First-principles data

Crystal	Space group	Case	Method	Distance from the H atom to its nearest neighbour, Al (charge +2) [Å]	Displacement of the H atom from the lattice site (charge +2) [Å]	Distance from the H atom to its nearest neighbour, Al (charge 0) [Å]	Displacement of the H atom from the lattice site (charge 0) [Å]	Distance from the H atom to its nearest neighbour, Al (charge -1) [Å]	Displacement of the H atom from the lattice site (charge -1) [Å]
cubic InAl3As4	P-43m	As-site H, atomically ordered alloy	r2SCAN meta-GGA	1.75	0.99	1.87	1.34	1.56	1.17